{"formula": "TiN(001)/monoclinic ZrO2(010)/TiN(001) capacitor with excess oxygen (5.5 atoms/nm²)", "case": "O atom (bonded to 4 Zr at 2.20 to 2.23 Å; 4.4 Å into the monoclinic ZrO2(010) from the electrode's outer plane) in a stack", "xc": "r2SCAN ΔSCF", "remark": "atoms' shifts narrowly missed their lab check; one small model of the interface; the oxide's binding energies are probably too high", "binding energy of the oxygen 1s core level from the Fermi energy, calibrated using one experimental line [eV]": 530.59}